Calculated properties

Crystal; Case; Method; Remark; Result
amorphous Ga-Zn oxide (Ga:Zn = 1:5); "Zn atom (bonded to 4 O; 3.78 Å from the defect) at interstitial H (charge +1; as a hydroxyl; nearest metals Zn at 2.3 Å, Zn at 2.4 Å, Zn at 2.4 Å, Ga at 2.6 Å and Zn at 3.1 Å)"; DFT-r2SCAN; "such values missed their lab check; a learned potential made the glass; includes a lasting rearrangement of the glass"; "QCC C_Q for Zn-67 21.5 MHz; asymmetry η_Q of the quadrupole coupling tensor 0.35"
amorphous In-Zn oxide (In:Zn = 1:5); "Zn atom (bonded to 4 O; 3.14 Å from the defect) at an O vacancy holding two H (charge +2; as one H on metal and a hydroxyl; the missing O was bonded to 4 Zn; nearest metals Zn at 1.9 Å, Zn at 2.0 Å, Zn at 2.2 Å, Zn at 2.4 Å and Zn at 2.7 Å)"; HSE06 on r2SCAN geometries; "such values missed their lab check; a learned potential made the glass"; QCC C_Q for Zn-67 22.7 MHz
amorphous In-Zn mixed oxide with a molar In-to-Zn ratio of 1:2; "Zn atom (bonded to 4 O; 3.28 Å from the defect) at interstitial H (charge -1; as H on metal; nearest metals Zn at 1.6 Å, Zn at 1.7 Å, In at 2.8 Å, Zn at 2.8 Å and Zn at 3.3 Å)"; HSE06 on r2SCAN geometries; "such values missed their lab check; a learned potential made the glass; usually not the lowest form at this charge"; QCC C_Q for Zn-67 -23.3 MHz
amorphous Ga-Zn mixed oxide with a molar Ga-to-Zn ratio of 1:2; "Zn atom (bonded to 4 O; 2.45 Å from the defect) at interstitial H (charge -1; as a hydroxyl; nearest metals Zn at 2.4 Å, Zn at 2.4 Å, Zn at 2.4 Å, Zn at 2.7 Å and Ga at 2.9 Å)"; DFT-r2SCAN; "such values missed their lab check; a learned potential made the glass; it may ionize in a larger cell; metals trap two of the electrons, and in HSE06 such forms are almost never as stable as charge +1; includes a lasting rearrangement of the glass"; "QCC C_Q for Zn-67 -26.1 MHz; asymmetry η_Q of the quadrupole coupling tensor 0.66"
amorphous indium gallium zinc oxide with an atomic ratio of In:Ga:Zn = 1:3:6; "Zn atom (bonded to 4 O; 3.02 Å from the defect) at interstitial H (charge +1; as a hydroxyl; nearest metals Zn at 2.5 Å, Ga at 2.7 Å, In at 2.8 Å, Zn at 3.0 Å and Zn at 3.1 Å)"; LAK on r2SCAN geometries; "such values missed their lab check; a learned potential made the glass; the sign means little, as η is near 1"; QCC C_Q for Zn-67 -14.9 MHz
amorphous In-Zn mixed oxide with a molar In-to-Zn ratio of 2:1; "Zn atom (neighbours O at 1.94, 1.94, 1.97 and 1.99 Å; nearest metal Zn at 2.94 Å; 3.94 Å from the defect) at an O vacancy (charge +2; the missing O was bonded to 4 In; nearest metals In at 2.4 Å, In at 2.4 Å, In at 2.7 Å, In at 2.9 Å and Zn at 3.6 Å)"; DFT-r2SCAN; "such values missed their lab check; a learned potential made the glass"; "QCC C_Q for Zn-67 21.7 MHz; asymmetry η_Q of the quadrupole coupling tensor 0.57"
amorphous indium gallium zinc oxide with an atomic ratio of In:Ga:Zn = 2:1:3; "Zn atom (bonded to 5 O; to 4 O without the defect; 2.41 Å from the defect) at interstitial H (charge +1; as a hydroxyl; nearest metals Ga at 2.2 Å, Zn at 2.4 Å, Zn at 2.6 Å, Ga at 2.9 Å and In at 2.9 Å)"; DFT-r2SCAN; "such values missed their lab check; a learned potential made the glass"; "QCC C_Q for Zn-67 -28.1 MHz; asymmetry η_Q of the quadrupole coupling tensor 0.22"
amorphous Ga-Zn mixed oxide with a molar Ga-to-Zn ratio of 2:1; "Zn atom (bonded to 4 O; 4.00 Å from the defect) at interstitial H (charge -1; as a hydroxyl; nearest metals Ga at 2.5 Å, Ga at 2.7 Å, Ga at 3.1 Å, Ga at 3.3 Å and Ga at 3.3 Å)"; LAK on r2SCAN geometries; "such values missed their lab check; a learned potential made the glass; metals trap two of the electrons; includes a lasting rearrangement of the glass"; QCC C_Q for Zn-67 -17.8 MHz
amorphous indium gallium zinc oxide with an atomic ratio of In:Ga:Zn = 2:3:1; Zn atom (bonded to 4 O at 1.92 to 2.08 Å), defect-free, melt-quenched sample 8; DFT-r2SCAN; "such values missed their lab check; a learned potential made the glass"; "QCC C_Q for Zn-67 14.4 MHz; asymmetry η_Q of the quadrupole coupling tensor 0.38"
amorphous Ga-Zn mixed oxide with a molar Ga-to-Zn ratio of 1:1; "Zn atom (bonded to 4 O; 2.65 Å from the defect) at interstitial H (charge -1; as a hydroxyl; nearest metals Zn at 2.4 Å, Zn at 2.4 Å, Zn at 2.6 Å, Zn at 2.7 Å and Zn at 3.2 Å)"; HSE06 on r2SCAN geometries; "such values missed their lab check; a learned potential made the glass; metals trap two of the electrons; includes a lasting rearrangement of the glass"; QCC C_Q for Zn-67 20.8 MHz
amorphous In-Zn mixed oxide with a molar In-to-Zn ratio of 1:3; "Zn atom (bonded to 4 O; 4.00 Å from the defect) at an O vacancy (charge +2; the missing O was bonded to 2 In and 1 Zn; nearest metals In at 2.4 Å, In at 2.4 Å, Zn at 2.7 Å, Zn at 3.0 Å and Zn at 3.4 Å)"; DFT-r2SCAN; "such values missed their lab check; a learned potential made the glass"; "QCC C_Q for Zn-67 22.0 MHz; asymmetry η_Q of the quadrupole coupling tensor 0.12"